Simulation summary

Formula & Symmetry & Method & Calculated bandgap energy [eV] \\
\hline
Na$_2$Li$_2$SrP$_2$ & R-3m & SCAN+rVV10 & 1.5 \\